Calculated properties

Task: estimate the r²SCAN+rVV10 result for SF6 on aminated monoclinic-phase HfO2(001), 3.8 μ₂-NH2 and 3.8 μ₂-OH per nm² (coverage 0.95 per nm², intact) (remark: the surface is metastable, as it has a lower form).
Answer: shortest F-Hf bond length between adsorbate and surface 2.96 Å and largest-magnitude change in S-F bond length on adsorption (signed) 0.012 Å